harmonic transition-state theory on optB88-vdW//rev-vdW-DF2 predicts that the reaction BH2OC(CH3)(CHC(CH3)(O))* → acac* + BH2* on Ru(0001) (acac: acetylacetonate) (remark: the same calculation in rev-vdW-DF2 missed its lab check on barriers) has a log10 of the forward rate constant in s⁻¹ (200 °C) of 2.7, a log10 of the forward rate constant in s⁻¹ (300 °C) of 4.5, a log10 of the forward rate constant in s⁻¹ (400 °C) of 5.9, a log10 of the backward rate constant in s⁻¹ (300 °C, per site at unit coverages) of 8.0 and a log10 of the reaction probability per collision from the gas (300 °C) of 0.0.